crystal; space group; system; method; remark; result; experimental value
TaWC₂; #187; -; DFT (PBE); -; "density of states within about 0.2 eV of the Fermi level 0.390 states/eV per atom; mean Fermi velocity 6.416 10⁵ m/s"; -
NbW₃Mo₂; #38; -; WC; -; density of states within about 0.2 eV of the Fermi level 0.457 states/eV per atom; -
TlCu₄Se₃; #123; -; revPBE; -; density of states within about 0.2 eV of the Fermi level 0.442 states/eV per atom; -
GaAl; C2/m; +3% biaxial strain in the (001) plane; DFT (PBEsol); doubtful: the k-mesh, or the interpolation on it, may be too coarse; density of states within about 0.2 eV of the Fermi level 0.385 states/eV per atom; -
La₂NP; #166; -1% biaxial strain in the (0001) plane; PW91; doubtful; density of states within about 0.2 eV of the Fermi level 0.142 states/eV per atom; -
HfWTe₈; #89; -2.25% biaxial strain in the (001) plane; revPBE; -; density of states within about 0.2 eV of the Fermi level 0.280 states/eV per atom; -
NbHfS₄; #10; at 1 GPa; DFT-LDA; -; density of states within about 0.2 eV of the Fermi level 0.372 states/eV per atom; -
L12 Fe₃Pt; -; -; r2SCAN meta-GGA; -; "density of states within about 0.2 eV of the Fermi level 0.947 states/eV per atom; mean Fermi velocity 3.059 10⁵ m/s; spin polarisation near the Fermi level -79.92 %; largest spin moment on one atom 3.073 μB"; ordered moment 2.7 μB (ordered fcc, for Fe)
CuCd2ZnO4; P3m1; -; DFT (PBE); -; "density of states within about 0.2 eV of the Fermi level 0.463 states/eV per atom; spin polarisation near the Fermi level -59.27 %; largest spin moment on one atom 0.400 μB"; -
Ta2Nb2Si3Ge; Pm; -1.5% biaxial strain in the (001) plane; DFT-LDA; -; density of states within about 0.2 eV of the Fermi level 0.368 states/eV per atom; -
ZnSnAsSb; #160; -2% uniaxial strain along [1-100]; DFT (PBE); -; density of states within about 0.2 eV of the Fermi level 0.055 states/eV per atom; -
hcp Ir; -; -; DFT-LDA; -; "density of states within about 0.2 eV of the Fermi level 1.149 states/eV per atom; mean Fermi velocity 5.410 10⁵ m/s"; -
GdAgGe; #189; -; DFT-LDA; -; "density of states within about 0.2 eV of the Fermi level 0.180 states/eV per atom; spin polarisation near the Fermi level -15.81 %; largest spin moment on one atom 6.934 μB"; -
RbFePBr; #9; +3% uniaxial strain along [001]; DFT (PBEsol); doubtful; "density of states within about 0.2 eV of the Fermi level 0.662 states/eV per atom; energy relative to the unstrained cell 5.862 meV/atom; uniaxial stress, positive in tension 2.345 GPa"; -
Pt₄GeSi; #187; on the lattice of Co4GeSi; DFT (PBEsol); -; density of states within about 0.2 eV of the Fermi level 0.381 states/eV per atom; -
NbSnPtS6; Cm; -2.4% biaxial strain in the (010) plane, other dimensions held; vdW-DF-cx; -; density of states within about 0.2 eV of the Fermi level 0.417 states/eV per atom; -